r²SCAN run on substitutional H on an O site (H_O) in amorphous InGaZnO4 quenched at 3 K/ps, q = -1, H–Zn = 1.56 and 1.65 Å, nearest O at 2.25 Å from H (remark: a learned potential made the glass; this method's wavenumbers just missed their lab check) finished: highest H vibrational frequency in the harmonic approximation = 1896 cm⁻¹, Bader net charge on hydrogen = -0.43 e